LiAl(CN2)2 (space group Pbcn, #60)
functional: r²SCAN+D4
lowest optical vibration: 73 cm⁻¹
highest vibration at Γ, with the longitudinal shift: 2327 cm⁻¹
total width of the hyperbolic ranges: 570 cm⁻¹
lowest polar vibration: 253 cm⁻¹

NaScIn2F6 (space group Fm-3m, #225)
functional: r²SCAN+rVV10
net magnetic moment: 0.00 μB per atom